HSE06 run on tetragonal PdAu9Ag2 [P4/mmm, tetragonal] finished: density of states N(E) averaged over approximately E_F ± 0.4 eV = 0.242 states/eV per atom
AM05 run on trigonal Ca3AuIn3Ge2 [P31m, trigonal], neutral Au antisite on the Ge site (AuGe), 27-atom cell, from the pure elements (remark: doubtful: it includes the strain energy of another functional's geometry) finished: defect formation enthalpy ΔH_f = -0.2 eV
HSE06 run on HgAs2 [P-3m1] (remark: doubtful: it includes the strain energy of another functional's geometry) finished: E_form = 0.1 eV/atom
r²SCAN+D3(BJ) run on orthorhombic Hf2O [Pnnm, orthorhombic], Se replacing O (SeO), 1 in 8 finished: density of states N(E) averaged over approximately E_F ± 0.4 eV = 0.322 states/eV per atom
r2SCAN run on tetragonal zinc aluminum selenide [I-42m, tetragonal], (101) surface, 4.9 Å film finished: VBM depth below vacuum = 6.4 eV
r2SCAN run on tetragonal La2PAs [P4/mmm, tetragonal], neutral As vacancy (VAs), 32-atom cell, from the pure elements (remark: doubtful: it includes the strain energy of another functional's geometry) finished: defect formation enthalpy ΔH_f = 3.5 eV
PET-OMAD-S (machine-learned potential) run on RhCu5 [Pm] finished: volume = 12 Å³/atom
PBEsol run on tetragonal Ta4Mo [I4/m, tetragonal] finished: softest optical mode frequency at q = 0 (negative if unstable) = 120.6 cm-1
PBEsol run on orthorhombic IrMoO5 [Amm2, orthorhombic], Ta replacing Ir (TaIr), 1 in 4 (remark: doubtful) finished: density of states N(E) averaged over approximately E_F ± 0.4 eV = 0.345 states/eV per atom
r2SCAN run on Cs2SnCl4Br2 [I4/mmm], Te substituting for Cl, 1 in 16 finished: cell spin magnetic moment = 1 Bohr magnetons, maximum local spin moment = 0.535 Bohr magnetons
PET-OMat-S (machine-learned potential) run on orthorhombic Ta4TiWMo10 [Cmmm, orthorhombic] finished: bulk modulus = 229 GPa
HSE06 run on chalcopyrite cadmium tin arsenide finished: calculated largest eigenvalue gap in the neighborhood of the Fermi level = 0.210 eV, calculated occupied-unoccupied gap = 0.210 eV; vs experiment: band gap 0.26 eV (chalcopyrite, 298 K)